Calculated properties

| formula | space group | case | functional | incompressibility [GPa] | expt. |
|---|---|---|---|---|---|
| titanium cadmium carbide (Ti3CdC) | Pm-3m | - | PBEsol | 158 | - |
| titanium vanadium carbide (TiVC) | R3m | - | MACE-MPA-0 (machine-learned potential) | 173 | - |
| InGaBN3 | Imm2 | - | PET-OMat-S (machine-learned potential) | 190 | - |
| BaHg | Pm-3m | - | PBEsol | 29 | - |
| La4PTe3 | Pm-3m | - | LDA | 71 | - |
| CsIn intermetallic | Fd-3m | - | PBEsol | 17 | - |
| BaSrAl8 intermetallic | Cmmm | - | PBEsol | 56 | - |
| cubic aluminum monophosphide | - | +1.2% biaxial strain in the (001) plane | PBEsol | 83 | unstrained AlP (F-43m): bulk modulus = 95 GPa |